Computed values

* Ca6GaN5 in P63/mcm, No. 193: DFT-PBE (remark: doubtful) hole mass (harmonic mean over directions) 2.344 m_e
* ordered SnS0.25Se0.5Te0.25 in Pm, No. 6: r2SCAN+rVV10 (remark: doubtful) mean electron mass 0.28 m_e
* In2Na2S3 in C2/m, No. 12, -0.8% biaxial strain in the (010) plane: PET-MAD-S 1.6 (machine-learned potential) volume 24 Å³/atom
* Cu2HfSc in P4/mmm, No. 123: DFT-PBE density of states within about 0.2 eV of the Fermi level 1.145 states/eV per atom
* Mo2NbSe4 in C2/m, No. 12, +2% uniaxial strain along [001]: DFT-PBEsol longest distance from Se to its first shell of neighbours 2.731 Å, mean transverse strain -0.624 %
* CdO4SnZn in Imma, No. 74, -4.5% uniaxial strain along [100]: HSE06@PBE calculated smallest direct gap 2.086 eV
* ordered Hg0.5Mg0.5S0.75Se0.25 in P3m1, No. 156: AM05 energy of formation -0.7 eV/atom
* Ca2HfZrO6 in I4/m: DFT-PBEsol energy of formation -3.4 eV/atom